[DFT-LDA] Rb2MgI2Cl2 [I4/mmm, No. 139]: volume = 37 Å³ per atom